DFT results

Q: What does r2SCAN+rVV10 give for non-polar orthorhombic (Pbcn) HfO2 with La on 12.5% of the cation sites and Ta on 12.5% of the cation sites (stress-free, one quasi-random Hf24La4Ta4O64 cell)?
A: The effective coordination number of La is 6.6, the mean bond length around La is 2.396 Å, the effective coordination number of Hf is 5.9, the mean bond length around Hf is 2.096 Å, the effective coordination number of Ta is 5.8 and the mean bond length around Ta is 1.990 Å.

Q: What does r2SCAN+rVV10 give for tetragonal (P42/nmc) ZrO2 with La on 12.5% of the cation sites and compensating vacancies on 3.12% of the O sites, with the dopants clustered on neighbouring sites (stress-free, Zr28La4O62 cell) (remark: the tetragonal cell is distorted, and is tetragonal only on average; the atoms moved further after the cell was relaxed, which leaves some stress)?
A: The effective coordination number of La is 7.4, the mean bond length around La is 2.425 Å, the effective coordination number of Zr is 6.5, the mean bond length around Zr is 2.147 Å, the effective coordination number of O is 3.3 and the mean bond length around O is 2.165 Å.